| Formula | Space group | Method | Single-crystal elastic constant C13 [GPa] | Single-crystal elastic constant C33 [GPa] | Single-crystal elastic constant C44 [GPa] | Hill-averaged Poisson ratio | Aggregate compressional wave velocity V_P [km s⁻¹] | v_t (polycrystal) [km s⁻¹] |
|---|---|---|---|---|---|---|---|---|
| KLaSSe | R3m, no. 160 | r2SCAN meta-GGA | 21.41 | 52.98 | 21.79 | 0.246 | 4.179 | 2.426 |
| RbTlSc2Se4 | P-6m2, no. 187 | r2SCAN meta-GGA | 26.36 | 87.00 | 25.69 | 0.255 | 3.885 | 2.229 |